Calculated properties

According to GGA-PBEsol, Sn2SSe3 (C2, No. 5) (remark: doubtful) has a static dielectric constant of 14.
At the GGA-PBEsol level, LuAgSSe (R-3m, No. 166) shows a static dielectric constant of 22.
At the r2SCAN+D3(BJ)-ATM level, orthorhombic lanthanum yttriate (at 9 GPa) shows a static dielectric constant of 31. Experiment gives LaYO3 (Pnma) a static permittivity of 29 (film, La2O3 and Y2O3 combined 1:1).
According to r²SCAN, Cs2Y2MgCdSe6 (Amm2) (on the lattice of Cs2Y2MgZnSe6) has a static dielectric constant of 11.